beta-Cu2HgI4 in I-42m, +2.4% biaxial strain in the (100) plane by GFN1-xTB (tight binding) → m$_{e}$* 0.25 m0
SnGeSiN4 in Pm, -1.2% biaxial strain in the (100) plane by GGA-PBE → m$_{e}$* 0.31 m0
rhombohedral Ge$_{5}$SiN$_{8}$ in #166, [1$\bar{1}$00] axis strained uniaxially by -2.4% by DFT-LDA → m$_{e}$* 0.36 m0
cubic Sn$_{3}$SiC$_{4}$ in #215, (001) in-plane biaxial strain of +1%, no out-of-plane cell relaxation by GGA-PBEsol (remark: doubtful: the k-points may have missed a band edge, or a crossing of bands) → m$_{e}$* 0.46 m0